ordered Hf₀.₅Zr₀.₅O₂ (Pc, monoclinic), Ga-on-Hf substitution next to a Si-on-Hf substitution, defect with net charge -1 in the polar orthorhombic polymorph, (001) planes occupied alternately by hafnium and zirconium by r2SCAN (remark: such values missed their lab check, which had only other elements) -> initial-state Zr 3d binding-energy shift from the perfect crystal (one atom 3.0 Å from the defect's centre) -0.02 eV, initial-state Hf 4f binding-energy shift from the perfect crystal (one atom 5.9 Å from the defect's centre) -0.45 eV
diamond cubic silicon (Fd-3m, cubic), B at a substitutional site, chemical potentials referenced to the elemental phases by rev-vdW-DF2 with HSE06 band edges (remark: not checked against measurements) -> formation energy with Fermi level in mid gap 0.51 eV, most stable charge with Fermi level in mid gap -1 e